Au2AsPO8 in P-4
functional: GGA-PBEsol
bulk modulus B_0: 56 GPa

CSi6Sn5 in C2, No. 5
functional: WC
remark: doubtful: it includes the strain energy of another functional's geometry
ΔE_f: 0.25 eV atom⁻¹

Ge2La3Ni2 in Immm, No. 71
functional: HSE
computed energy gap: 0.00 eV

Ag4Al5 in P-1, (100) surface, 8.1 Å film
functional: HSE12
work function: 4.09 eV

(11-20) MnMoP2 surface in P63/mmc, No. 194, 6.4 Å film
functional: r²SCAN
remark: doubtful: the cell isn't fully relaxed
average DOS within approximately ±0.2 eV of the Fermi level: 0.422 states/eV per atom
spin polarization around the Fermi energy: -9.59 %
maximum atom-resolved spin moment: 3.678 μ_B

Cs2Li4AsSb in Pmm2, Pb substituting for Li (next to 1 As, 3 Li and 2 Sb), 1 in 16
functional: HSE
remark: doubtful
total spin magnetic moment of the cell: 0.250 μ_B
maximum atom-resolved spin moment: 0.038 μ_B

(1 1 0) AgScY2 surface in P4/mmm, No. 123, 9.9 Å film
functional: r²SCAN+rVV10
average DOS within approximately ±0.2 eV of the Fermi level: 1.346 states/eV per atom

BaPbOsO6 in P312, neutral Pb interstitial, 27-atom cell
functional: HSE
computed largest eigenvalue gap in the neighborhood of the Fermi level: 1.222 eV
computed HOMO-LUMO energy gap ΔE_HL: 1.222 eV
total spin magnetic moment of the cell: 2 μ_B
maximum atom-resolved spin moment: 0.545 μ_B

(1 0 0) Bi4SeY5 surface in I4/m, No. 87, 4.8 Å film
functional: GGA-PBEsol
average DOS within approximately ±0.2 eV of the Fermi level: 0.572 states/eV per atom

(1 0 1) TlSe-type InTe2Tl surface in I4/mcm, No. 140, 10.8 Å film
functional: DFT-LDA
ionization energy: 4.84 eV

SnZnS2 in P63mc, O substituting for S (4-fold site), 6.25% O
functional: DD-r²SCANH
computed largest eigenvalue gap in the neighborhood of the Fermi level: 1.371 eV
computed HOMO-LUMO energy gap ΔE_HL: 1.371 eV

Mg2Pd3Sn2 in R3m
functional: SG4
average DOS within approximately ±0.4 eV of the Fermi level: 0.380 states/eV per atom